Calculated properties

TiN(111) with θ(O) = 1 at the next N sites and θ(H) = 1/3 on top of the O, TiCl4 adsorbed, 0.93 nm² surface unit cell by r2SCAN+rVV10 → closest approach of the molecule's Ti to any surface O atom 1.90 Å, closest approach of the molecule's Cl to any surface H atom 1.99 Å, maximum Ti-Cl bond strain in the molecule on adsorption 7 %, q_Bader of the adsorbed molecule -0.17 e
gas-phase reaction InMe2Cl + NH3 → InMeCl(NH2) + CH4 by ωB97M-V//PBE0-D3(BJ) (remark: not checked against measurements) → ΔH_rxn at 298 K -29.8 kJ/mol, free energy change ΔG for the reaction at 298 K, 1 bar -29 kJ/mol, free energy change ΔG for the reaction at 500 K, 1 bar -29 kJ/mol, free energy change ΔG for the reaction at 700 K, 1 bar -29 kJ/mol